Calculated properties

BaCa₂S₃ [Immm]
functional: r²SCAN
static relative permittivity: 15.2

Ba₄Li₃AgAs₄ [Imm2], lattice fixed to that of Ba₄Li₃AgP₄
functional: GGA-PBEsol
remark: doubtful
static relative permittivity: 25.2